Computed values

Within PBEsol, tetragonal copper thallium telluride Cu$_2$TlTe$_2$ [I4/mmm] (using the Cu$_2$TlSe$_2$ cell parameters) is found to have a near-Fermi-level density of states (DOS, window half-width ≈ 0.2 eV) of 0.318 states/eV per atom, a ħω_p (directional average) of 4.258 eV, an ab-plane unscreened plasma frequency of 4.692 eV, an intraband plasma energy for polarisation parallel to the c axis of 3.216 eV, a bulk resistivity × MFP, directional mean of 19.34 10⁻¹⁶ Ω m² and a (ρλ)_ab of 15.86 10⁻¹⁶ Ω m².

A two-dimensional (2D) nanosheet of Re1 S1 Se1 was studied in PBE+SOC, where its near-Fermi-level density of states (DOS, window half-width ≈ 0.2 eV) equals 0.618 states/eV per atom.

Within PBE, rhombohedral PdAu intermetallic [R-3m] (+2.25% biaxial strain in (10-10), no Poisson relaxation) is found to have a near-Fermi-level density of states (DOS, window half-width ≈ 0.2 eV) of 0.672 states/eV per atom, an avg. Fermi velocity v$_F$ of 4.948 10⁵ m/s, an E$_{strain}$ of 16.39 meV/atom and an average in-plane stress (σ$_{xx}$ + σ$_{yy}$)/2 (tensile > 0) of 6.661 GPa.

Within LAK, Mn2PAs [Pmc21] is found to have a near-Fermi-level density of states (DOS, window half-width ≈ 0.2 eV) of 0.568 states/eV per atom, a degree of spin polarisation around E$_F$ of -18.21 % and a maximum spin magnetic moment on a single atom of 2.641 μB.